r2SCAN ΔSCF predicts that N on O's site next to a vacancy of O in α-SnO [P4/nmm] (charge +1, atom: Sn with 1 N at 2.15 Å and 2 O at 2.15 to 2.21 Å, 2.2 Å from the defect) (remark: such values missed their lab check, which had only other elements) has a Sn 3d core-level binding energy shift from the defect-free crystal of -0.09 eV, a Sn 3d initial-state CLS vs. defect-free bulk of 0.09 eV and a final-state term of the Sn 3d CLS (referenced to the defect-free bulk) of -0.18 eV.

r2SCAN ΔSCF predicts that the Sn-C pair (Sn_Ga–C_O) in beta-Ga2O3 (charge -1, on the O site with 4 Ga at 1.87 to 2.07 Å and the Ga site with 6 O at 1.94 to 2.07 Å, atom: Sn with 1 C at 2.06 Å and 5 O at 2.06 to 2.21 Å, part of the defect) (remark: such values missed their lab check, which had only other elements) has a ΔE_B(Sn 3d) relative to Sn_Ga (q = +1) of -1.73 eV, an initial-state Sn 3d binding-energy shift with respect to the Sn_Ga defect with charge +1 of -1.50 eV and a final-state component of the Sn 3d CLS (vs. Sn_Ga with q = +1) of -0.23 eV.